| Compound | Symmetry | System | Method | Remark | Result | expt. |
|---|---|---|---|---|---|---|
| Pt₅Rh₄V₄ | #87 | - | DFT (r2SCAN) | - | field gradient's asymmetry (V) 0.18 | - |
| Al₅Au₄Ca₂ | #69 | - | DFT (r2SCAN) | - | field gradient Vzz (Au) -21.4 ×10²¹ V/m²; field gradient's asymmetry (Au) 0.19 | - |
| AlAuHf₂ | #38 | 197Au Mössbauer parameters | DFT (r2SCAN) | - | quadrupole splitting (Au) 3.98 mm/s; field gradient Vzz (Au) 37.5 ×10²¹ V/m²; field gradient's asymmetry (Au) 0.05 | - |
| apatite-type V₃Ba₅O₁₂F | - | Cl dopant on an O site, most favourable growth environment for this defect, position 12i, (x, y, z) = (0.09, 0.35, 0.58) | r2SCAN with HSE06 band edges | further charges may be stable | formation energy with Fermi level at valence band top (charge +1) -1.76 eV | - |
| V2Co | P42/mnm | - | r2SCAN + SOC | - | magnetic anisotropy constant -0.26 MJ/m³; magnetic anisotropy energy -0.058 meV per magnetic atom | - |
| AlAu₂NiO₆ | #15 | - | r2SCAN+U | - | quadrupole coupling size (Au) 171 MHz; highest NQR line (Au) 92.2 MHz | - |
| Sr₂TeF₂ | #139 | native Sr interstitial | r2SCAN with HSE06 band edges | further charges may be stable | transition level below conduction band (+1/0) 0.16 eV | - |
| Au₂Na₂SeS | #38 | 197Au Mössbauer parameters | DFT (r2SCAN) | - | quadrupole splitting (Au) -5.68 mm/s; field gradient Vzz (Au) -53.1 ×10²¹ V/m²; field gradient's asymmetry (Au) 0.23 | - |
| luberoite (Pt₅Se₄) | - | - | DFT (r2SCAN) | - | lowest plasmon 21.48 eV | - |
| Nb₃CrBa₄O₁₂ | #229 | - | DFT (r2SCAN) | - | mean spins by Hirshfeld partitioning (Cr) 2.53 μB | - |
| Zr3NiIrPdAl3 | P-6 | - | DFT (r2SCAN) | - | field gradient Vzz (Ir) 48.6 ×10²¹ V/m²; field gradient's asymmetry (Ir) 0.00; quadrupole coupling size (Ir) 959 MHz; highest NQR line (Ir) 480 MHz | - |
| CrAs₂F | #2 | - | DFT (r2SCAN) | - | plasma frequency 2.46 eV; rms Fermi velocity 4.53 ×10⁵ m/s; resistivity times mean free path 39.2 ×10⁻¹⁶ Ω m²; lowest plasma frequency 1.70 eV; highest plasma frequency 3.34 eV; resistivity times mean free path along best axis 22.6 ×10⁻¹⁶ Ω m² | - |
| CuBSe₂ (101) [I4̄2d] on top of lead titanate (110) [Pm3̄m] | - | - | r2SCAN+rVV10 | - | interface dipole 1.74 eV | - |
| IrNiSr₆ | #12 | - | r2SCAN+rVV10 | - | quadrupole coupling size (Ir) 16.9 MHz; highest NQR line (Ir) 8.44 MHz | - |
| LaPt2Ag2 | I4/mmm | - | DFT (r2SCAN) | - | field gradient Vzz (Pt) -29.0 ×10²¹ V/m²; field gradient's asymmetry (Pt) 0.00 | - |
| SnMn₄Te₈ | #166 | - | r2SCAN + SOC | - | magnetic anisotropy constant -0.24 MJ/m³; magnetic anisotropy energy -0.14 meV per magnetic atom | - |
| CoZrAs | #62 | - | DFT (r2SCAN) | The state that began with all its spins parallel has lost its moments, and lies 2.0 meV per spin above this order in r2SCAN, which is far less than parallel spins do in the model. So its spins don't follow the model, and none of these values can be relied on | mean spins by Hirshfeld partitioning (Co) 0.50 μB | - |
| AlGaN₂ (101̄0) contacted by ErGa₂ | - | - | DFT (r2SCAN) | - | interface energy 0.70 J/m² | - |
| Se₂O₂F₂ | #5 | - | r2SCAN+rVV10 and r2SCAN | - | electron polaron mass 3.9 m_e | - |
| BaTi5O11 | P21/c | - | DFT (r2SCAN) | - | electron polaron mass 10 m_e; hole polaron mass 9.0 m_e | - |
| MnBiBa₂S₅ | #36 | - | r2SCAN+rVV10 | - | vibrational free energy (200 K) 1 meV/atom | - |
| ZrHfCa₂O₆ | #14 | Nb dopant on a Zr site, in the growth limit that most favours this defect | r2SCAN with HSE06 band edges | further charges may be stable | formation energy with Fermi level in mid gap -0.95 eV | - |
| IrCa₂Si₂ | #12 | 193Ir Mössbauer parameters | DFT (r2SCAN) | - | quadrupole splitting (Ir) -1.93 mm/s; field gradient Vzz (Ir) -12.2 ×10²¹ V/m²; field gradient's asymmetry (Ir) 0.42 | - |
| Bi₂Si₂O₇ | #12 | Pb dopant on a Bi site, in the growth limit that most favours this defect | r2SCAN with HSE06 band edges | - | formation energy with Fermi level in mid gap -0.16 eV | - |
| IrLa₂CaBa | #123 | - | DFT (r2SCAN) | - | field gradient Vzz (Ir) -37.3 ×10²¹ V/m²; field gradient's asymmetry (Ir) 0.00; quadrupole coupling size (Ir) 737 MHz; highest NQR line (Ir) 368 MHz | - |
| KRbS | #62 | P dopant on a S site | r2SCAN+rVV10 with HSE06 band edges | - | unpaired electrons (charge +1) 2 | - |
| Ge2TeSe | R3m | Te on Se's site | hybrid DFT (HSE06) | further charges may be stable | transition level above valence band (0/-2) 0.34 eV; transition level below conduction band (0/-2) 0.11 eV | - |
| amorphous GeTeSe (atomic ratio Ge:Te:Se = 44:21:35) | - | - | r2SCAN with HSE06's shift | a learned potential made the glass; this method failed a lab check: Tauc gap, between like materials | calculated Tauc gap 0.789 eV | - |
| Sm2Mn3Sb4S12 | C2/m | on the r2SCAN structure | r2SCAN+DMFT at 600 K, paramagnetic | 4f levels left out | calculated band gap 1.3 eV | optical gap = 1.5 eV |
| Cd₂BiAg₃O₆ | #12 | Fe dopant on a Bi site, at the chemical potentials of the host's decomposition phases | r2SCAN with HSE06 band edges | - | formation energy with Fermi level at valence band top (charge +1) 0.97 eV; formation energy with Fermi level at valence band top (charge 0) 0.84 eV | - |
| Pt₄PdNi | #123 | - | r2SCAN + SOC | - | magnetic anisotropy constant -2.28 MJ/m³; magnetic anisotropy energy -1.2 meV per magnetic atom | - |
| Pr4Ga2O9 | P21/c | Mg on Ga's site, site 4e at 0.15 0.19 0.62, in the growth that favours it most | r2SCAN with HSE06 band edges | - | formation energy with Fermi level in mid gap 0.58 eV | - |